First-principles data

- HfIr2Mg (space group Fm-3m): DFT (r2SCAN) (remark: metallic, and in good metals electrons carry most of the heat) κ_el at room temperature from the Wiedemann–Franz relation 75 W m⁻¹ K⁻¹, B/G ratio 1.88, longitudinal acoustic velocity 4.77 km s⁻¹, shear wave velocity 2.66 km s⁻¹, mean sound velocity v_m 2.96 km s⁻¹, Debye temperature θ_D 350 K, amorphous limit of the lattice thermal conductivity 0.89 W m⁻¹ K⁻¹
- BaPt2Zn2 (space group I4/mmm): DFT (r2SCAN) (remark: metallic, and in good metals electrons carry most of the heat) κ_el at room temperature from the Wiedemann–Franz relation 43 W m⁻¹ K⁻¹, B/G ratio 3.22, longitudinal acoustic velocity 3.50 km s⁻¹, shear wave velocity 1.64 km s⁻¹, mean sound velocity v_m 1.84 km s⁻¹, Debye temperature θ_D 199 K, amorphous limit of the lattice thermal conductivity 0.50 W m⁻¹ K⁻¹